InGaZnO₄ (amorphous, low density, 4.75 g/cm³), O atom (of a hydroxyl; neighbours Ga at 1.89 Å (which has 4 O), In at 2.17 Å (5 O); H at 0.977 Å; 0.98 Å from the defect) at interstitial H (charge +1; as a hydroxyl; nearest metals Ga at 2.5 Å, Ga at 2.7 Å, In at 2.8 Å, Ga at 3.3 Å and Ga at 3.9 Å)
functional: r2SCAN with a full core hole
remark: such values missed their lab check; a learned potential made the glass; includes a lasting rearrangement of the glass
O K-edge absorption onset shift relative to the same atom without the defect: 1.22 eV
O K-edge XANES centroid shift (same atom, with defect minus without): 0.97 eV

amorphous Ga-Zn oxide (Ga:Zn = 5:1), O atom (neighbours Ga at 1.86 Å (which has 4 O), Ga at 1.90 Å (5 O), Ga at 2.13 Å (5 O), Zn at 2.15 Å (3 O); 3.45 Å from the defect) at an O vacancy (charge 0; the missing O was bonded to 2 Ga and 1 Zn; nearest metals Zn at 1.6 Å, Ga at 1.7 Å, Ga at 1.7 Å, Ga at 3.2 Å and Ga at 3.7 Å)
functional: r2SCAN with half a core hole
remark: such values missed their lab check; a learned potential made the glass
O K-edge absorption onset shift relative to the same atom without the defect: -0.55 eV
O K-edge XANES centroid shift (same atom, with defect minus without): 0.05 eV

amorphous Ga-Zn-O with Ga:Zn = 2:1, O atom (of a hydroxyl; neighbours Ga at 1.88 Å (which has 4 O), Zn at 2.02 Å (4 O); H at 0.980 Å; 0.98 Å from the defect) at interstitial H (charge +1; as a hydroxyl; nearest metals Ga at 2.4 Å, Zn at 2.4 Å, Ga at 2.6 Å, Ga at 3.1 Å and Ga at 3.3 Å)
functional: r2SCAN with half a core hole
remark: such values missed their lab check; a learned potential made the glass
O K-edge absorption onset shift relative to the same atom without the defect: 2.20 eV
O K-edge XANES centroid shift (same atom, with defect minus without): 1.36 eV

amorphous In-Zn-O with In:Zn = 1:5, O atom (neighbours Zn at 1.94 Å (which has 4 O), Zn at 1.95 Å (4 O), In at 2.11 Å (5 O); 3.9 Å from the defect) at an O vacancy (charge 0; the missing O was bonded to 1 In and 3 Zn; nearest metals Zn at 1.6 Å, Zn at 2.1 Å, Zn at 2.3 Å, In at 2.6 Å and Zn at 3.3 Å)
functional: r2SCAN with half a core hole
remark: such values missed their lab check; a learned potential made the glass
O K-edge absorption onset shift relative to the same atom without the defect: -0.56 eV
O K-edge XANES centroid shift (same atom, with defect minus without): 0.16 eV